Simulation summary

PBE0-D3(BJ)/SMD//B3LYP-D4 predicts that aqueous Ge-O scission with HCl as the etching species (Ge(OH)F2-OSiH3 cluster for SiGe oxide) (microsolvated by 3 additional H2O, c(preassociated etchant) = 1 mol/L, associative path) (remark: this method missed its lab check) has a complexation free energy at 25 °C (reactant complex minus separated reactants) of 18.4 kJ/mol, a ΔG‡(TS1) vs. separated reactants (Ge–Cl formation, 25 °C) of 22.6 kJ/mol, a G_rel of the 1st intermediate (adduct, T = 25 °C, referenced to separated reactants) of -6.6 kJ/mol, a G(TS2) − G(separated reactants) for the Ge–O bond-forming and H-transfer step at 25 °C of 14.4 kJ/mol, a Gibbs energy ΔG of the 2nd intermediate (addition complex) relative to the infinitely separated reactants at 25 °C of -8.9 kJ/mol and a ΔG(separated reactants → TS3) at 25 °C with 2 H transfers in TS3 of 12.8 kJ/mol.
r2SCAN-D4/SMD//B3LYP-D4 predicts that Si–O bond cleavage in Si(OH)3-OSiH3 (a cluster model of SiO2) by HF2⁻ in aqueous solution (microsolvated by 6 extra waters, 1 mol/L etchant, associative route) (remark: this method missed its lab check) has a complexation free energy at 25 °C (reactant complex minus separated reactants) of 3.2 kJ/mol, a ΔG‡(TS1) vs. separated reactants (Si–F formation, 25 °C) of 45.8 kJ/mol, a G_rel of the intermediate (adduct, 25 °C, separated reactants as reference) of 24.9 kJ/mol, a G(TS2) − G(separated reactants) for Si–O bond breaking with H transfer at 25 °C of 45.3 kJ/mol and a G(product complex) − G(separated reactants) at 25 °C of 7.1 kJ/mol.
ωB97M-V/C-PCM//B3LYP-D4 gives the aqueous cleavage of the In-O bond of In(OH)2(H2O)-OIn(OH)2(H2O) (a cluster model of In2O3) by H3PO4 (3 further explicit waters, etchant at 1 mol/L, a path on which the metal first binds the new group) (remark: this method missed its lab check; includes the metal's uptake of water; the metal may hold too few waters; forms with a further bridge, which can be much lower, were left out) a complexation free energy at 25 °C (reactant complex minus separated reactants) of -103.5 kJ/mol, a ΔG‡(TS1) vs. separated reactants (In–O formation, 25 °C) of -96.6 kJ/mol, a Gibbs free energy of the first intermediate (bond intact, new non-water ligand on the metal) relative to the separated reactants at 25 °C of -142.1 kJ/mol, a G(TS2) − G(separated reactants) for the In–O bond-forming and H-transfer step at 25 °C of -108.7 kJ/mol, a relative free energy of the bond-intact second intermediate bearing a new non-aqua ligand on the metal (25 °C, sum of isolated reactants set to zero) of -128.1 kJ/mol and a relative Gibbs energy of TS3 (In-O scission, 25 °C, separated reactants = 0) of -102.3 kJ/mol.
r2SCAN-D4/SMD//B3LYP-D4 predicts that the Si–Br bond-breaking reaction of Si(SiH3)3–Br, a cluster model for Si following halogen-based etching, with HF2⁻(aq) (microsolvated by 6 extra waters, 1 mol/L etchant, associative route) (remark: this method missed its lab check) has a complexation free energy at 25 °C (reactant complex minus separated reactants) of 24.3 kJ/mol, a ΔG‡(TS1) vs. separated reactants (Si–F formation, 25 °C) of 27.8 kJ/mol, a G_rel of the intermediate (adduct, 25 °C, separated reactants as reference) of -2.6 kJ/mol and a G(product complex) − G(separated reactants) at 25 °C of -1.9 kJ/mol.